Simulation summary

We ran HSE06-D3(BJ)//r2SCAN+rVV10 on the etch step (*Ge)3GeF + HF(g) → (*Ge)2GeF2 + *GeH (HF breaking the Ge-Ge back bond) on Ge(111) with a single fluorine atom chemisorbed on each first-layer germanium atom (1.25 nm² cell) (remark: a structure isn't fully relaxed; its k-points omit Γ, so the gap may be too wide) and found that its computed electronic gap of the starting thin slab model, counting surface states is 1.72 eV, its E_HOMO (slab, before reaction, vs. vacuum) is -7.72 eV and its E_LUMO − E_vac of the slab before reaction is -6.00 eV.

We ran harmonic transition-state theory on optB88-vdW//rev-vdW-DF2 on the dissociation of adsorbed SiH2CH3 into adsorbed SiHCH3 and H on Mo(110) (remark: the same calculation in rev-vdW-DF2 missed its lab check on barriers) and found that its base-10 logarithm of the forward reaction rate constant in s⁻¹ at 200 °C is 12.9, its base-10 logarithm of the forward reaction rate constant in s⁻¹ at 300 °C is 13.0, its base-10 logarithm of the forward reaction rate constant in s⁻¹ at 400 °C is 13.1 and its log10 of the reverse rate coefficient in s⁻¹ per surface site at 300 °C, for unit coverages of the reacting species is 9.5.